adsorbate-free InP(110), band of the torsion of CH3 bonded to N (mixed with the skeletal bend at N bonded to two C and In; skeletal bend at In bonded to N and three P; one mode per cell) at the reacting site after the step SiMe3(NMe2) → SiMe3* + NMe2*, simulation cell of 1.5 nm² | DFT-PBEsol (remark: not checked against measurements; the product may have lower forms) | per-cell infrared absorption intensity for light polarized normal to the surface 3.2 km/mol
hydroxylated (1-102) surface of α-Al2O3 at OH coverages of 4.1 nm⁻² (terminal) and 4.1 nm⁻² (bridging), band of the rock of CH3 bonded to Si (mixed with the antisymmetric Si-C stretch of CH3 bonded to Si; the 2nd highest in wavenumber of 3 such; 2 modes per cell) at the reacting site after the step O-H* + SiMe3(NMe2) → O-SiMe3* + HNMe2, simulation cell of 1.2 nm² | r2SCAN+rVV10 (remark: not checked against measurements; the product may have lower forms) | per-cell infrared absorption intensity for light polarized normal to the surface 4.3 km/mol